Computed values

## triclinic Co2AsPO8 [P-1, No. 2]
HSE06+D3(BJ) results
E_form: -1.46 eV/atom

## monoclinic CaPb2Br5Cl [Cm, No. 8]
rVV10 results
E_form: -1.61 eV/atom

## monoclinic ordered Sn0.5Ge0.5 [C2/m, No. 12]
MS0 results
remark: doubtful: it includes the strain energy of another functional's geometry
E_form: 0.14 eV/atom

## Ca3Mg2Cu2As4 [P-3m1]
DFT-HSE06 results
E_form: -1.01 eV/atom

## Cs3KI4 [Cmmm]
WC results
E_form: -1.68 eV/atom

## RbNaTl2BrCl3 [Pm]
PET-OMAD-S (machine-learned potential) results
E_form: -1.38 eV/atom

## Hg5MnSe2Te4 [P3m1]
vdW-DF-cx results
remark: not the ground state; doubtful: it includes the strain energy of another functional's geometry
E_form: -0.04 eV/atom

## Rb2NaIrO6 [Fm-3m]
DFT-HSE06 results
E_form: -0.78 eV/atom